Computed values

formula & system & method & remark & result \\
\hline
Hf(NH)F(ads) on HfN(100) with Hf/N termination & - & optB88-vdW//rev-vdW-DF2 & the same calculation in rev-vdW-DF2 missed its lab check & energy of formation from Hf(s), HF(g), NH$_3$(g) and H$_2$(g) -3.57 eV \\
a-In-Ga-Zn-O (In:Ga:Zn = 1:4:1) containing an O_i defect & at a site where it rests at charge 0 as a peroxide ion, with O bonded to Ga at 1.96 Å, In at 2.28 Å, and O bonded to Ga at 1.97 Å, Ga at 2.11 Å, Fermi level at the conduction band minimum, against ½O2 & HSE06 & a learned potential made the glass; not checked against measurements, and a related check on crystals missed; one site in one model & defect formation energy E^f[X^q] for q = 0 0.78 eV; defect formation energy E^f[X^q] for q = -2 -1.26 eV \\
fluorine substituting for oxygen in amorphous indium zinc oxide with In:Zn = 1:2 & at an O site originally bonded to Zn at 2.02 Å, In at 2.09 Å, In at 2.13 Å, Zn at 2.22 Å, Fermi level at the conduction band minimum, against ½F2 and ½O2 & HSE06 & a learned potential made the glass; not checked against measurements; one site in one model; may include the glass's own relaxation & defect formation energy E^f[X^q] for q = +1 -0.70 eV \\
self-trapped holes (a peroxide at charge +2) in amorphous In-Ga-Zn oxide (In:Ga:Zn = 5:1:3) & on atoms within a few Å of an O site at the top of the valence band, originally bonded to Zn at 1.89 Å, In at 2.07 Å, In at 2.24 Å, In at 2.24 Å, Fermi level at the conduction band minimum, against the perfect film & HSE06 & a learned potential made the glass; not checked against measurements, and a related check on crystals missed; one site in one model & defect formation energy E^f[X^q] for q = +2 2.55 eV \\
adsorbed CH$_2$NC on Ni–Si-terminated NiSi(010) (lattice constants ordered b < a < c) & - & r2SCAN+rVV10//rev-vdW-DF2 & the same calculation in rev-vdW-DF2 missed its lab check & formation energy w.r.t. CH$_4$(g) + NH$_3$(g) + H$_2$(g) 2.92 eV \\
SiH3 adsorbed on Mo(321) & - & RPBE//rev-vdW-DF2 & the same calculation in rev-vdW-DF2 missed its lab check & E$_f$ (vs. SiH$_4$(g), H$_2$(g)) -1.89 eV \\
cyclo-[CCHCHCHCH] on Si-terminated TaSi$_2$(10$\bar{1}$2) & - & RPBE//rev-vdW-DF2 & the same calculation in rev-vdW-DF2 missed its lab check & E$_f$ (vs. CH$_4$(g), H$_2$(g)) 6.72 eV \\
H_i point defect near the interface of a-HfO$_2$ on a-InGaZnO$_4$ & 1.7 Å into the amorphous HfO2 from interface 1, bonded to 1 O at charge +1, bonded to 1 O at charge -1, Fermi level at the VBM of amorphous InGaZnO4, against H2 molecules & HISS & one site in one model; not checked against measurements & E^f (q = +1) -4.72 eV \\
BH$_2$ on B/Rh(111) at an B precoverage of 23.8 atoms/nm² & surface cell area 1.01 nm² & RPBE//rev-vdW-DF2 & the same calculation in rev-vdW-DF2 missed its lab check on clean surfaces; the surface itself rearranges; the layer rearranges into a lower form than its reference; an adsorbed state may be short-lived; the layer has a lower arrangement that the search missed & E$_f$ (vs. BH$_3$(g), H$_2$(g)) -1.02 eV; adsorption energy penalty vs. the clean surface (positive = weaker binding) 0.81 eV \\
near-interface H interstitial in GeO$_2$/Ge(001) & 1.7 Å into the amorphous GeO2 from interface 1, bonded to 1 O at charge +1, bonded to 1 H at charge -1, Fermi level at the VBM of Ge, against H2 molecules & r2SCAN & one site in one model; not checked against measurements & E^f (q = +1) 0.18 eV \\
interstitial N$_2$ in amorphous InGaZnO_x (In:Ga:Zn = 3:2:1) & at the edge of a void, where it stays intact as N$_2$ at net charge 0, neither N attached to a metal, electron chemical potential at the CBM, N$_2$ gas reservoir & r2SCAN & a learned potential made the glass; not checked against measurements; without dispersion; one site in one model & defect formation energy E^f[X^q] for q = 0 1.10 eV \\
molecule of O$_2$ occupying an interstice of the amorphous InGaZnO$_4$ network & void-adjacent site, q = 0 geometry: triplet O$_2$, d(O–In) = 2.62 Å, no metal bond on the second O, E$_F$ = E$_{CBM}$, referenced to gas-phase O$_2$ & HSE06 & a learned potential made the glass; not checked against measurements, and a related check on crystals missed; without dispersion; one site in one model; includes a lasting rearrangement of the glass & defect formation energy E^f[X^q] for q = -2 -0.59 eV \\
Al(CH3)2Cl2 adsorbed on Al-terminated θ-CuAl2(001) & - & optB88-vdW//rev-vdW-DF2 & the same calculation in rev-vdW-DF2 missed its lab check; some starts fell apart, so it may be short-lived & energy of formation from Al(s), CH$_4$(g), HCl(g) and H$_2$(g) -3.19 eV \\
O adatom on Ru(0001) precovered with 9.8 O atoms per nm² & surface cell area 1.02 nm² & optB88-vdW//rev-vdW-DF2 & the same calculation in rev-vdW-DF2 missed its lab check on clean surfaces & E$_f$ (vs. H$_2$O(g), H$_2$(g)) 0.29 eV; adsorption energy penalty vs. the clean surface (positive = weaker binding) 0.98 eV \\
an O vacancy near the interface of amorphous HfO2 on amorphous SiO2 & 2.7 Å into the amorphous HfO2 from interface 1, at a site bonded to 3 Hf, Fermi level at the VBM of amorphous HfO2, against O2 molecules & HSE06 & one site in one model; includes a wider rearrangement of the stack; not converged with the cell's size; a lower structure may be missing; not checked against measurements & E^f (q = +2) -1.91 eV \\
adsorbed CCN on Si-terminated Mo$_3$Si(110) & - & r2SCAN+rVV10//rev-vdW-DF2 & the same calculation in rev-vdW-DF2 missed its lab check & formation energy w.r.t. CH$_4$(g) + NH$_3$(g) + H$_2$(g) 4.49 eV \\
F on O's site in amorphous In-Zn oxide (In:Zn = 5:1) & at an O site originally bonded to Zn at 1.93 Å, In at 2.10 Å, In at 2.14 Å, Fermi level at the conduction band minimum, against ½F2 and ½O2 & HISS & a learned potential made the glass; not checked against measurements; one site in one model; the ion has left its site, so it's more like an interstitial near a neutral vacancy; includes a lasting rearrangement of the glass & defect formation energy E^f[X^q] for q = -1 0.20 eV \\
V_O near the orthorhombic Hf$_{0.5}$Zr$_{0.5}$O$_2$(100)/amorphous SiO$_2$ interface & 5.8 Å into the amorphous SiO2 from interface 2, at a site bonded to 2 Si, Fermi level at the VBM of orthorhombic Hf0.5Zr0.5O2, against O2 molecules & HSE06 & one site in one model; not checked against measurements & E^f (q = +2) 2.50 eV; E^f (q = +1) 3.74 eV; E^f (q = 0) 4.61 eV \\
CH3CH2CH adsorbed on Mo/N-terminated β-Mo2N(001) & - & rev-vdW-DF2 & this method missed its lab check & E$_f$ (vs. CH$_4$(g), H$_2$(g)) 1.56 eV \\
TiBr on Si-terminated C54-TiSi$_2$(111) & - & r2SCAN+rVV10//rev-vdW-DF2 & the same calculation in rev-vdW-DF2 missed its lab check & E$_{form}$ (ref. Ti(s), HBr(g), H$_2$(g)) -2.60 eV \\
CH$_3$CCHC(CH$_2$)O(ads) on CoAl(110) with Al/Co termination & - & r2SCAN+rVV10//rev-vdW-DF2 & the same calculation in rev-vdW-DF2 missed its lab check; the slab's lower magnetic state isn't used & formation energy w.r.t. CH$_4$(g) + H$_2$O(g) + H$_2$(g) 4.73 eV \\
BO(ads) on CoSi(100) with Co/Si termination & - & r2SCAN+rVV10//rev-vdW-DF2 & the same calculation in rev-vdW-DF2 missed its lab check; the slab's lower magnetic state isn't used & formation energy w.r.t. BH$_3$(g) + H$_2$O(g) + H$_2$(g) -1.80 eV \\
CHCCH/Cu(111) & - & RPBE//rev-vdW-DF2 & the same calculation in rev-vdW-DF2 missed its lab check & E$_f$ (vs. CH$_4$(g), H$_2$(g)) 6.24 eV \\
interstitial N$_2$ in amorphous InGaZnO_x (In:Ga:Zn = 2:3:1) & at the edge of a void, where it stays intact as N$_2$ at net charge 0, neither N attached to a metal, electron chemical potential at the CBM, N$_2$ gas reservoir & DD-PBE0 & a learned potential made the glass; not checked against measurements; without dispersion; one site in one model; includes a lasting rearrangement of the glass & defect formation energy E^f[X^q] for q = 0 1.36 eV \\